First-principles data

When AlCo2Fe (Cmmm, #65) is calculated with PBE (remark: doubtful: it includes the strain energy of another functional's geometry), the E_rel (reference: Cmmm ordering, 50% unlike pairs) is -4.705 meV/atom.